Computed values

Calculations on the reaction [C6H6N]* + Ru(dmbd)(CO)3 → [C6H6N]Ru(dmbd)(CO)2* + CO (Ru(dmbd)(CO)3 = tricarbonyl(2,3-dimethylbutadiene)ruthenium) at a full inhibitor layer of aniline (bound by aniline → C6H6N* + ½ H2; 4.5 per nm²), less one molecule per cell, on bare TiN(100) (1.78 nm² cell, gas at 10 Pa) with transition-state theory on rev-vdW-DF2//r2SCAN+rVV10 (remark: not checked against measurements; an unconfirmed saddle; with estimated vibrations) yield a log10 of the net rate per site in s⁻¹, ignoring competing reactions (150 °C) of -27.4, a log10 of the net rate per site in s⁻¹, ignoring competing reactions (250 °C) of -22.7 and a log10 of the net rate per site in s⁻¹, ignoring competing reactions (350 °C) of -19.5.
Calculations on the reaction C2H5O* → C2H4 + OH* at a full inhibitor layer of ethanol (bound by EtOH + OH* → C2H5O* + H2O; 3.4 per nm²) on amorphous SiO2 surface bearing 4.1 OH groups per nm² (1.45 nm² of surface per supercell) with transition-state theory on ωB97M-V//r2SCAN+rVV10 (remark: r2SCAN+rVV10 missed its lab check on layers' densities and losses; one patch of a glass that a learned potential made; the slab has a lower form; with estimated vibrations) yield a log10 of the net rate per site in s⁻¹, ignoring competing reactions (150 °C) of -18.0, a log10 of the net rate per site in s⁻¹, ignoring competing reactions (250 °C) of -12.1, a log10 of the net rate per site in s⁻¹, ignoring competing reactions (350 °C) of -8.1 and a log10 of the net rate per site in s⁻¹, ignoring competing reactions (450 °C) of -5.3.
With transition-state theory on rev-vdW-DF2//r2SCAN+rVV10, we obtain for the reaction [C4H8O]H* + Ru(EtCp)2 → [C4H8O]Ru(EtCp)* + EtCpH (Ru(EtCp)2 = bis(ethylcyclopentadienyl)ruthenium) at a full inhibitor layer of butanal (bound by butanal + H* → C4H9O*; 3.0 per nm²) on hydroxylated m-ZrO2(-111) with 4.5 × 10¹⁴ bridging OH/cm² (lateral cell area 1.33 nm², under 10 Pa of gas) (remark: not checked against measurements; from a constrained structure, not a true saddle; the separated products may be too high; with estimated vibrations) a log10 of the net rate per site in s⁻¹, ignoring competing reactions (150 °C) of -19.3, a log10 of the net rate per site in s⁻¹, ignoring competing reactions (250 °C) of -16.0 and a log10 of the net rate per site in s⁻¹, ignoring competing reactions (350 °C) of -13.7.
Calculations on the reaction Hf(NMe2)4 → C8H23HfN4* + H* (by C-H scission; Hf(NMe2)4 = tetrakis(dimethylamido)hafnium) at a full inhibitor layer of acetic acid (bound by AcOH + OH* → C2H3O2* + H2O; 3.8 per nm²) on disordered RuO2 layer on Ru(0001), with 3.8 OH per nm² (a model of ruthenium's native oxide) (1.57 nm² cell, gas at 10 Pa) with transition-state theory on r2SCAN+rVV10 (remark: not checked against measurements; a product has no bond to the surface, and might desorb; one patch of a glass that a learned potential made; the product can fall back, so it assumes a further step that takes 1 s; with estimated vibrations) yield a log10 of the net rate per site in s⁻¹, ignoring competing reactions (150 °C) of -7.8, a log10 of the net rate per site in s⁻¹, ignoring competing reactions (250 °C) of -9.8 and a log10 of the net rate per site in s⁻¹, ignoring competing reactions (350 °C) of -11.2.
Calculations on the reaction O-H* + Ru(EtCp)2 → O-Ru(EtCp)* + EtCpH (Ru(EtCp)2 = bis(ethylcyclopentadienyl)ruthenium) at a full inhibitor layer of (dimethylamino)trimethylsilane (bound by SiMe3(NMe2) + H* → SiC3H9* + C2H7N; 2.7 per nm²) on amorphous WO3 with 4.1 OH/nm² (model of the native oxide on W) (lateral cell area 1.46 nm², under 10 Pa of gas) with transition-state theory on r2SCAN+rVV10 (remark: not checked against measurements; a higher saddle may lie on the way; an unconfirmed saddle; one patch of a glass that a learned potential made; with estimated vibrations) yield a log10 of the net rate per site in s⁻¹, ignoring competing reactions (150 °C) of -35.0, a log10 of the net rate per site in s⁻¹, ignoring competing reactions (250 °C) of -28.5 and a log10 of the net rate per site in s⁻¹, ignoring competing reactions (350 °C) of -24.1.
Calculations on the reaction SiH3Cl → SiH3* + Cl* on bare Si(100) slab with buckled Si–Si dimers in p(2×2) periodicity (lateral cell area 1.18 nm², under 10 Pa of gas) with transition-state theory on r2SCAN+rVV10 (remark: this method missed its lab check on sticking probabilities; a lower path may exist; with estimated vibrations) yield a log10 of the net rate per site in s⁻¹, ignoring competing reactions (150 °C) of 3.6, a log10 of the net rate per site in s⁻¹, ignoring competing reactions (250 °C) of 3.1, a log10 of the net rate per site in s⁻¹, ignoring competing reactions (350 °C) of 2.7 and a log10 of the net rate per site in s⁻¹, ignoring competing reactions (450 °C) of 2.5.
With transition-state theory on rev-vdW-DF2//r2SCAN+rVV10, we obtain for the reaction Si-H* + HfCl4 → Si-Cl* + HfHCl3 on hydrogen-passivated Si0.5Ge0.5(100)-(2×1) surface with a single H on every dimer atom (lateral cell area 1.22 nm², under 10 Pa of gas) (remark: this method missed its lab check on sticking probabilities; one random arrangement of the alloy) a log10 of the net rate per site in s⁻¹, ignoring competing reactions (150 °C) of -8.8, a log10 of the net rate per site in s⁻¹, ignoring competing reactions (250 °C) of -7.2, a log10 of the net rate per site in s⁻¹, ignoring competing reactions (350 °C) of -6.1 and a log10 of the net rate per site in s⁻¹, ignoring competing reactions (450 °C) of -5.2.
Calculations on the reaction Ru(dmbd)(CO)3 → C9H9O3Ru* + H* (by C-H scission; Ru(dmbd)(CO)3 = tricarbonyl(2,3-dimethylbutadiene)ruthenium) on bare W(110) (1.13 nm² cell, gas at 10 Pa) with transition-state theory on rev-vdW-DF2//r2SCAN+rVV10 (remark: this method missed its lab check on sticking probabilities; assumes that the H is carried off; with estimated vibrations) yield a log10 of the net rate per site in s⁻¹, ignoring competing reactions (150 °C) of 3.0, a log10 of the net rate per site in s⁻¹, ignoring competing reactions (250 °C) of 4.1, a log10 of the net rate per site in s⁻¹, ignoring competing reactions (350 °C) of 4.1 and a log10 of the net rate per site in s⁻¹, ignoring competing reactions (450 °C) of 4.1.